| Compound | System | Functional | Remark | Result |
|---|---|---|---|---|
| polar Pca2₁ phase of Hf0.5Zr0.5O2 with 3.12 cat.% Ca and 6.25 cat.% Ta | zero external stress, one Zr15Hf14Ta2CaO64 SQS supercell, one domain, index 1 for the long axis and 3 for the polar axis, pointing along P relative to fluorite | r²SCAN | not checked against measurements | piezoelectric coefficient d33 -1.6 pm/V; piezoelectric coefficient d31 -4.2 pm/V; piezoelectric coefficient d32 -2.2 pm/V; piezoelectric coefficient d15 -3.3 pm/V; piezoelectric coefficient d24 8.2 pm/V; thin-film piezoelectric coefficient d33,f along c, substrate-clamped -3.47 pm/V |
| wurtzite GaN with 25% Cr on the cation sublattice | zero stress, one Ga36Cr12N48 special quasirandom structure (SQS), single-domain | HSE | the same calculation in r2SCAN+rVV10 missed its lab check; uncertain, as one strain is very soft; an electronic state is unsure | piezoelectric coefficient d33 5.7 pm/V; piezoelectric coefficient d31 -2.3 pm/V; piezoelectric coefficient d15 -0.1 pm/V |
| polar orthorhombic (Pca21) ZrO2 with Y on 6.25% of the cation sites and H on 3.12% of the anion sites | zero external stress, one Zr30Y2O62H2 SQS supercell, one domain, index 1 for the long axis and 3 for the polar axis, pointing along P relative to fluorite | HSE | not checked against measurements | piezoelectric coefficient d33 -1.5 pm/V; piezoelectric coefficient d31 -3.7 pm/V; piezoelectric coefficient d32 -2.6 pm/V; piezoelectric coefficient d15 -3.5 pm/V; piezoelectric coefficient d24 6.9 pm/V; thin-film piezoelectric coefficient d33,f along c, substrate-clamped -3.29 pm/V |
| Hf0.5Zr0.5O2:S in the polar Pca21 orthorhombic phase, 1.56% anion-site substitution | zero external stress, one Hf16Zr16O63S SQS supercell, one domain, index 1 for the long axis and 3 for the polar axis, pointing along P relative to fluorite | DFT-LDA | not checked against measurements | piezoelectric coefficient d33 -3.3 pm/V; piezoelectric coefficient d31 -1.0 pm/V; piezoelectric coefficient d32 -2.3 pm/V; piezoelectric coefficient d15 -1.8 pm/V; piezoelectric coefficient d24 8.6 pm/V; thin-film piezoelectric coefficient d33,f along c, substrate-clamped -4.45 pm/V |
| polar orthorhombic (Pca21) Hf0.5Zr0.5O2 with Tm on 6.25% of the cation sites and compensating vacancies on 1.56% of the O sites | stress-free, one quasi-random Hf15Zr15Tm2O63 cell, single domain, axis 1 the long one and 3 along the polarization as counted from fluorite | DFT-LDA | not checked against measurements | piezoelectric coefficient d33 -2.9 pm/V; piezoelectric coefficient d31 -0.1 pm/V; piezoelectric coefficient d32 -2.6 pm/V; piezoelectric coefficient d15 -1.2 pm/V; piezoelectric coefficient d24 8.5 pm/V; thin-film piezoelectric coefficient d33,f along c, substrate-clamped -3.89 pm/V |
| vacancy-compensated Y-doped Pca2₁ HfO2 (Y on 6.25% of cation sites, vacancies on 1.56% of O sites) with the dopants filling adjacent cation planes normal to b in turn | σ = 0, Hf30Y2O63 simulation cell, monodomain, direction 1 = longest axis, direction 3 = +P defined from the fluorite structure | GGA-PBEsol | not checked against measurements | piezoelectric coefficient d33 -2.4 pm/V; piezoelectric coefficient d31 -2.4 pm/V; piezoelectric coefficient d32 -2.2 pm/V; piezoelectric coefficient d15 -2.8 pm/V; piezoelectric coefficient d24 7.4 pm/V; thin-film piezoelectric coefficient d33,f along c, substrate-clamped -3.90 pm/V |
| polar Pca2₁ phase of HfO2 with 3.12 cat.% Y and 3.12 cat.% P | zero external stress, one Hf30YPO64 SQS supercell, one domain, index 1 for the long axis and 3 for the polar axis, pointing along P relative to fluorite | DFT-LDA | not checked against measurements | piezoelectric coefficient d33 -2.0 pm/V; piezoelectric coefficient d31 -2.1 pm/V; piezoelectric coefficient d32 -2.0 pm/V; piezoelectric coefficient d15 -1.3 pm/V; piezoelectric coefficient d24 8.2 pm/V; thin-film piezoelectric coefficient d33,f along c, substrate-clamped -3.48 pm/V |
| wurtzite Zn0.67Mg0.33O with 4.17% Be on the cation sublattice | zero stress, one Zn30Mg16Be2O48 special quasirandom structure (SQS), single-domain | GGA-PBEsol | the same calculation in r2SCAN+rVV10 missed its lab check | piezoelectric coefficient d33 14.0 pm/V; piezoelectric coefficient d31 -6.5 pm/V; piezoelectric coefficient d15 -10.9 pm/V; thin-film piezoelectric coefficient d33,f along c, substrate-clamped 7.05 pm/V |